Computed values

r2SCAN+rVV10 predicts that BaTaNbO6 (space group Cm, #8) has a formation enthalpy of -3.2 eV atom⁻¹.
DFT (PBEsol) predicts that Cs2Na2OI2 (space group I4/mmm) has an average volume per atom of 34 A^3/atom.
r2SCAN+SOC gives Ga2Al2As2PSb (space group P2) an average volume per atom of 24 A^3/atom.
DFT (PBEsol) predicts that LiCa2AgBr6 (space group R3, #146) (+4.5% uniaxial strain along [1-100]) has an average volume per atom of 28 A^3/atom.